DFT results

| formula | space group | functional | lowest optical phonon at the zone centre (negative if imaginary) [cm⁻¹] |
|---|---|---|---|
| Mo2Zr2CN | P2/m, #10 | r²SCAN+D3(BJ) | 115.5 |